HSE06 gives La on Si's site in 4H-SiC (space group P63mc) (on the 2a site with 4 C neighbours at a mean 1.88 Å) a shortest La–C separation, defect charge +2 of 2.28 angstrom, a distance of the La atom from the lattice site, charge +2 of 0.12 angstrom, a shortest La–C separation, defect charge +1 of 2.29 angstrom, a distance of the La atom from the lattice site, charge +1 of 0.19 angstrom, a shortest La–C separation, defect charge 0 of 2.29 angstrom and a distance of the La atom from the lattice site, charge 0 of 0.21 angstrom.